DFT results

r2SCAN run on Pt3Zn2 (space group P4/mmm) finished: average QTAIM atomic volume of Pt = 17.3 Å^3, average QTAIM atomic volume of Zn = 10.0 Å^3
r2SCAN+rVV10 run on Rb3MnSc2Se6 (rubidium manganese scandium selenide) (space group C2/m) finished: average QTAIM atomic volume of Rb = 26.9 Å^3, average QTAIM atomic volume of Mn = 11.9 Å^3, average QTAIM atomic volume of Sc = 11.0 Å^3, average QTAIM atomic volume of Se = 34.2 Å^3
r2SCAN+U run on Ag2GaCrF8 (silver gallium chromium fluoride) (space group Cmmm) finished: average QTAIM atomic volume of Ag = 18.9 Å^3, average QTAIM atomic volume of Ga = 6.8 Å^3, average QTAIM atomic volume of Cr = 7.8 Å^3, average QTAIM atomic volume of F = 14.6 Å^3
r2SCAN run on CuAu5 (space group C2/m) finished: average QTAIM atomic volume of Cu = 11.6 Å^3, average QTAIM atomic volume of Au = 17.7 Å^3
r2SCAN+rVV10 run on C4H20N18O2 (space group P-1) finished: average QTAIM atomic volume of C = 5.4 Å^3, average QTAIM atomic volume of H = 2.9 Å^3, average QTAIM atomic volume of O = 19.0 Å^3, average QTAIM atomic volume of N = 13.5 Å^3
r2SCAN run on Li2Sr3In intermetallic (space group P-3m1) finished: average QTAIM atomic volume of Li = 5.4 Å^3, average QTAIM atomic volume of Sr = 27.7 Å^3, average QTAIM atomic volume of In = 84.4 Å^3
r2SCAN run on HoVO4 (space group I41/a) finished: average QTAIM atomic volume of Ho = 12.4 Å^3, average QTAIM atomic volume of V = 6.8 Å^3, average QTAIM atomic volume of O = 12.6 Å^3
r2SCAN+rVV10 run on La6Ge2BiSe3 (space group C2/m) finished: average QTAIM atomic volume of La = 24.0 Å^3, average QTAIM atomic volume of Ge = 37.2 Å^3, average QTAIM atomic volume of Bi = 42.8 Å^3, average QTAIM atomic volume of Se = 35.3 Å^3
r2SCAN run on Ce3Tl5 intermetallic (space group Cmcm) finished: average QTAIM atomic volume of Ce = 24.5 Å^3, average QTAIM atomic volume of Tl = 32.1 Å^3
r2SCAN run on HfTi6Mn2 (space group C2/m) finished: average QTAIM atomic volume of Hf = 17.9 Å^3, average QTAIM atomic volume of Ti = 14.1 Å^3, average QTAIM atomic volume of Mn = 20.5 Å^3
r2SCAN run on K6Na15Tl18H (potassium sodium thallium hydride) (space group Pm-3) finished: average QTAIM atomic volume of K = 25.5 Å^3, average QTAIM atomic volume of Na = 12.4 Å^3, average QTAIM atomic volume of Tl = 48.3 Å^3, average QTAIM atomic volume of H = 5.6 Å^3
r2SCAN+rVV10 run on C14H9BrN2 (space group P21) finished: average QTAIM atomic volume of C = 10.2 Å^3, average QTAIM atomic volume of H = 6.5 Å^3, average QTAIM atomic volume of N = 15.4 Å^3, average QTAIM atomic volume of Br = 34.1 Å^3
r2SCAN run on Nd4GaSbS9 (space group Aea2) finished: average QTAIM atomic volume of Nd = 18.9 Å^3, average QTAIM atomic volume of Ga = 12.3 Å^3, average QTAIM atomic volume of Sb = 22.8 Å^3, average QTAIM atomic volume of S = 27.4 Å^3
r2SCAN+rVV10 run on C20H10O2 (space group C2/c) finished: average QTAIM atomic volume of C = 10.1 Å^3, average QTAIM atomic volume of H = 6.9 Å^3, average QTAIM atomic volume of O = 13.5 Å^3
r2SCAN run on glaserite-type Na2BaMg(PO4)2 (space group P-3m1) finished: average QTAIM atomic volume of Na = 8.5 Å^3, average QTAIM atomic volume of Ba = 22.3 Å^3, average QTAIM atomic volume of Mg = 4.5 Å^3, average QTAIM atomic volume of P = 2.7 Å^3, average QTAIM atomic volume of O = 15.2 Å^3
r2SCAN run on InGaN2 (indium gallium nitride) (space group Pmc21) finished: average QTAIM atomic volume of In = 14.8 Å^3, average QTAIM atomic volume of Ga = 9.7 Å^3, average QTAIM atomic volume of N = 14.4 Å^3
r2SCAN run on Na2(IO3)(OH) (space group Pmn21) finished: average QTAIM atomic volume of Na = 8.1 Å^3, average QTAIM atomic volume of H = 3.2 Å^3, average QTAIM atomic volume of I = 16.8 Å^3, average QTAIM atomic volume of O = 17.6 Å^3
r2SCAN run on MgAl intermetallic (space group Pmma) finished: average QTAIM atomic volume of Mg = 6.8 Å^3, average QTAIM atomic volume of Al = 30.8 Å^3
r2SCAN+rVV10 run on Ni3P2S8 (space group P-3m1) finished: average QTAIM atomic volume of Ni = 12.2 Å^3, average QTAIM atomic volume of P = 10.3 Å^3, average QTAIM atomic volume of S = 25.7 Å^3
r2SCAN run on LiVSeS (space group P63mc) finished: average QTAIM atomic volume of Li = 3.5 Å^3, average QTAIM atomic volume of V = 10.3 Å^3, average QTAIM atomic volume of Se = 26.9 Å^3, average QTAIM atomic volume of S = 24.7 Å^3
r2SCAN run on IrO3 (iridium oxide) (space group P6322) finished: average QTAIM atomic volume of Ir = 10.3 Å^3, average QTAIM atomic volume of O = 10.5 Å^3
r2SCAN+rVV10 run on C15H10Br2ClHgN3O (space group P-1) finished: average QTAIM atomic volume of Hg = 24.8 Å^3, average QTAIM atomic volume of C = 9.5 Å^3, average QTAIM atomic volume of O = 17.3 Å^3, average QTAIM atomic volume of N = 14.2 Å^3, average QTAIM atomic volume of H = 5.9 Å^3, average QTAIM atomic volume of Br = 37.5 Å^3
r2SCAN run on PtGa2Al intermetallic (space group Cmcm) finished: average QTAIM atomic volume of Pt = 26.9 Å^3, average QTAIM atomic volume of Ga = 15.0 Å^3, average QTAIM atomic volume of Al = 8.7 Å^3
r2SCAN run on Zr6NbIr5 intermetallic (space group Cmmm) finished: average QTAIM atomic volume of Zr = 13.1 Å^3, average QTAIM atomic volume of Nb = 19.0 Å^3, average QTAIM atomic volume of Ir = 23.7 Å^3